## Mn impurity at the bcc Mo Σ5 (210)[001] symmetric tilt GB, occupying Mo lattice sites, 1.13 solutes per nm²
LDA results
remark: the functionals differ on the solute's moment
Mn solute magnetic moment: 0.00 μB

## manganese on the Ni sublattice at the Σ3 (112)[1-10] symmetric tilt grain boundary in NiAl with the CsCl structure, solute coverage of 4.98 nm⁻²
LDA results
Mn solute magnetic moment: 1.89 μB

## Mn at the Σ5 (210)[001] symmetric tilt grain boundary of Rh (fcc), occupying Rh lattice sites, 3.1 solutes per nm²
LDA results
Mn solute magnetic moment: 3.52 μB

## Mn at the symmetric (10-12)[1-210] tilt GB in Ru (hcp), occupying Ru lattice sites, 2.92 solutes per nm²
LDA results
remark: the functionals differ on the solute's moment
Mn solute magnetic moment: 0.00 μB

## Mn_Ni substitutional defect at the (110) twin boundary of MnP-type NiSi, solute coverage of 1.47 nm⁻²
PBEsol results
remark: the functionals differ on the solute's moment
Mn solute magnetic moment: 0.61 μB

## Mn at the Σ27 (115)[1-10] symmetric tilt grain boundary in fcc Cu, occupying Cu lattice sites, 1.0 solutes per nm²
PBEsol results
remark: may depend on the cell's size
Mn solute magnetic moment: 3.71 μB

## Mn at the Σ9 (221)[1-10] symmetric tilt grain boundary in fcc Ir, occupying Ir lattice sites, 2.25 solutes per nm²
PBEsol results
Mn solute magnetic moment: 2.74 μB

## Mn-on-Si substitutional defect at a C11b MoSi2 (112)/[1-10] symmetric tilt boundary, solute coverage of 1.22 nm⁻²
PBEsol results
remark: the functionals differ on the solute's moment
Mn solute magnetic moment: 2.89 μB